{"compound": "copper nickel oxide (CuNi2O4)", "space_group": "#227", "method": "r2SCAN", "density [g/cm³]": 6.09, "energy above competing phases [meV/atom]": -15, "cohesive energy [eV/atom]": 4.51, "states at Fermi level [per eV per atom]": 0.62}
{"compound": "NiBe2Al4", "space_group": "Cmcm", "method": "r2SCAN", "density [g/cm³]": 3.40, "energy above competing phases [meV/atom]": 113, "cohesive energy [eV/atom]": 3.94, "states at Fermi level [per eV per atom]": 0.26}
{"compound": "KBaTiTaO6", "space_group": "#160", "method": "r2SCAN", "density [g/cm³]": 6.47, "energy above competing phases [meV/atom]": 12, "cohesive energy [eV/atom]": 6.41}
{"compound": "BeSi2O5", "space_group": "#37", "method": "r2SCAN", "density [g/cm³]": 2.61, "energy above competing phases [meV/atom]": 29, "cohesive energy [eV/atom]": 6.41}
{"compound": "nickel beryllium boride (Ni2Be3B)", "space_group": "#166", "method": "r2SCAN", "density [g/cm³]": 5.54, "cohesive energy [eV/atom]": 4.78, "states at Fermi level [per eV per atom]": 0.304}
{"compound": "cesium rubidium hafnium oxide (Cs3RbHf2O6)", "space_group": "#40", "method": "r2SCAN", "density [g/cm³]": 6.18, "energy above competing phases [meV/atom]": 4, "cohesive energy [eV/atom]": 5.41}
{"compound": "Ca2YC6", "space_group": "Immm", "method": "r2SCAN", "density [g/cm³]": 2.97, "energy above competing phases [meV/atom]": 83, "cohesive energy [eV/atom]": 6.21, "states at Fermi level [per eV per atom]": 0.14}
{"compound": "copper chromium telluride (CuCrTe2)", "space_group": "#164", "method": "r2SCAN", "density [g/cm³]": 7.07, "energy above competing phases [meV/atom]": 127, "cohesive energy [eV/atom]": 3.20, "states at Fermi level [per eV per atom]": 0.21}
{"compound": "Sr-La-Bi compound Sr3LaBi3", "space_group": "#9", "method": "r2SCAN+rVV10", "density [g/cm³]": 6.73, "energy above competing phases [meV/atom]": -32, "cohesive energy [eV/atom]": 3.72}
{"compound": "La4Mg2N4S", "space_group": "#164", "method": "r2SCAN+rVV10", "density [g/cm³]": 5.93, "energy above competing phases [meV/atom]": 68, "cohesive energy [eV/atom]": 5.37, "states at Fermi level [per eV per atom]": 0.24}
{"compound": "LiGa2AlAs2Te2", "space_group": "#26", "method": "r2SCAN+rVV10", "density [g/cm³]": 4.67, "energy above competing phases [meV/atom]": 39, "cohesive energy [eV/atom]": 3.41}
{"compound": "tribarium silicate (Ba3SiO5)", "space_group": "#140", "method": "r2SCAN", "density [g/cm³]": 5.75, "energy above competing phases [meV/atom]": -5, "cohesive energy [eV/atom]": 5.92}
{"compound": "magnesium gold aluminum oxide (Mg2AuAlO4)", "space_group": "#10", "method": "r2SCAN+rVV10", "density [g/cm³]": 6.81, "energy above competing phases [meV/atom]": 69, "cohesive energy [eV/atom]": 5.35}
{"compound": "strontium platinum hydride (SrPtH4)", "space_group": "#15", "method": "r2SCAN+rVV10", "density [g/cm³]": 6.63, "energy above competing phases [meV/atom]": -29, "cohesive energy [eV/atom]": 3.53}
{"compound": "strontium gallium thorium nitride (SrGa4ThN6)", "space_group": "#8", "method": "PBEsol", "density [g/cm³]": 6.84}
{"compound": "cesium copper niobium telluride (Cs2CuNbTe4)", "space_group": "#5", "method": "r2SCAN", "density [g/cm³]": 4.75, "energy above competing phases [meV/atom]": -1, "cohesive energy [eV/atom]": 3.44}
{"compound": "Ni-Sn compound Ni3Sn", "space_group": "#194", "method": "r2SCAN", "density [g/cm³]": 9.77, "energy above competing phases [meV/atom]": 8, "cohesive energy [eV/atom]": 4.43, "states at Fermi level [per eV per atom]": 0.51}
{"compound": "Al2Si5As2", "space_group": "#156", "method": "r2SCAN", "density [g/cm³]": 2.98, "energy above competing phases [meV/atom]": 42}
{"compound": "Ti2InN MAX phase", "method": "r2SCAN", "density [g/cm³]": 6.52, "energy above competing phases [meV/atom]": -52, "cohesive energy [eV/atom]": 5.34, "states at Fermi level [per eV per atom]": 0.55, "expt.": "density = 6.54 g/cm³ (hexagonal, X-ray density)"}
{"compound": "strontium iron oxide (SrFe4O7)", "space_group": "#163", "method": "r2SCAN", "density [g/cm³]": 4.61, "energy above competing phases [meV/atom]": 15, "cohesive energy [eV/atom]": 5.30}
{"compound": "cubic cadmium(II) sulfide", "space_group": "#216", "method": "r2SCAN+rVV10", "density [g/cm³]": 4.80, "energy above competing phases [meV/atom]": -394, "cohesive energy [eV/atom]": 2.97, "expt.": "density = 4.82 g/cm³ (cubic); CdS (P63mc): cohesive energy = 132 kcal/mol"}
{"compound": "hexagonal Mn5Si3", "method": "r2SCAN", "density [g/cm³]": 5.89, "energy above competing phases [meV/atom]": -60, "cohesive energy [eV/atom]": 4.15, "states at Fermi level [per eV per atom]": 0.35, "expt.": "density = 6.02 g/cm³ (hexagonal, theoretical density)"}
{"compound": "Mg5SiO4", "space_group": "#166", "method": "r2SCAN", "density [g/cm³]": 3.27, "energy above competing phases [meV/atom]": 104, "cohesive energy [eV/atom]": 4.76, "states at Fermi level [per eV per atom]": 0.05}
{"compound": "Cs2SrGeO4", "space_group": "#14", "method": "r2SCAN", "density [g/cm³]": 5.02, "energy above competing phases [meV/atom]": -28, "cohesive energy [eV/atom]": 4.52}
{"compound": "NaZn4AuSc2O8", "space_group": "#166", "method": "PBEsol", "density [g/cm³]": 5.97, "energy above competing phases [meV/atom]": 31}
{"compound": "sodium nickel aluminum arsenide (NaNiAl4As2)", "space_group": "#166", "method": "r2SCAN", "density [g/cm³]": 3.74, "energy above competing phases [meV/atom]": -21, "cohesive energy [eV/atom]": 3.83, "states at Fermi level [per eV per atom]": 0.12}
{"compound": "beryllium dichloride (BeCl2)", "space_group": "#122", "method": "r2SCAN+rVV10", "density [g/cm³]": 2.21, "energy above competing phases [meV/atom]": 6, "cohesive energy [eV/atom]": 3.87, "expt.": "BeCl2 (phase not stated): density = 1.89 g/cm³, cohesive energy = 3.66 eV per atom (heats of formation)"}
{"compound": "O1-nickel(IV) oxide", "space_group": "#164", "method": "r2SCAN+U", "density [g/cm³]": 4.89, "energy above competing phases [meV/atom]": 144}
{"compound": "thallium radium oxide (TlRaO3)", "space_group": "#140", "method": "r2SCAN", "density [g/cm³]": 9.71, "energy above competing phases [meV/atom]": 111, "cohesive energy [eV/atom]": 3.85, "states at Fermi level [per eV per atom]": 0.22}
{"compound": "LuBiTeO6", "space_group": "#19", "method": "r2SCAN", "density [g/cm³]": 8.36, "cohesive energy [eV/atom]": 4.86}
{"compound": "neodymium lutetium titanium oxide (NdLu3Ti4O14)", "space_group": "#155", "method": "PBEsol", "density [g/cm³]": 7.01, "energy above competing phases [meV/atom]": 28}
{"compound": "Li2CuVSe2S2", "space_group": "#25", "method": "r2SCAN", "density [g/cm³]": 3.07, "energy above competing phases [meV/atom]": 31, "cohesive energy [eV/atom]": 3.83}